formula; space group; case; method; result; measured
WMoTe4; Cmm2; sheet, 1 layer; HSE06; "computed E_g (direct) 1.479 eV; hole eff. mass (directional harmonic avg.) 0.467 m_0"; -
RbScS2; R-3m; (11-20) surface, 11.4 Å film; HISS; computed E_g (direct) 3.428 eV; -
Pb2NaRbAs2; P3m1; (11-20) face, 4.3 Å film; HISS; computed E_g (direct) 1.454 eV; -
Cu2Ac2O5; C2/m; (110) face, 7.8 Å film; HSE06; computed E_g (direct) 1.964 eV; -
GaIn4AsSb4; I-4m2; (100) face, 9.0 Å film; BEEF-vdW; computed E_g (direct) 0.538 eV; -
Al3InAs2Sb2; P3m1; (11-20) face, 6.4 Å film; r2SCAN; computed E_g (direct) 0.923 eV; -
Ge3Si2C; I-4m2; (100) surface, 3.7 Å film, hydrogen-capped; PBEsol; computed E_g (direct) 0.875 eV; -
ZnCdMg2Se4; Cm; (010) face, 10.4 Å film; HSE06; computed E_g (direct) 3.057 eV; -
NaPSe3; C2/m; (010) surface, 11.5 Å film; GAM; computed E_g (direct) 1.451 eV; -
LiC2HO2; P-1; (110) surface, 8.9 Å film; HISS; computed E_g (direct) 5.442 eV; -
GaIn7Se5S3; Pm; free-standing 2D crystal, 1 layer; HSE06+D3(BJ); "computed E_g (direct) 2.500 eV; hole eff. mass (directional harmonic avg.) 4.352 m_0"; -
Hg4MgSeTe4; Imm2; (100) face, 9.1 Å film; AM05; computed E_g (direct) 1.028 eV; -
OsBa2H6; Fm-3m; (111) face, 9.2 Å film; HSE06; computed E_g (direct) 2.401 eV; -
PbSn2Se2Te; P3m1; (11-20) surface, 8.6 Å film; rev-vdW-DF2; computed E_g (direct) 1.052 eV; -
Ga5As4Sb; I-4m2; (100) face, 4.1 Å film; HISS; computed E_g (direct) 1.909 eV; -
epsilon-indium(III) sulfide; -; (10-10) face, 7.6 Å film; PBEsol; computed E_g (direct) 1.479 eV; bulk In2S3 (β, I41/amd): smallest direct gap = 2.03 eV (300 K, optical)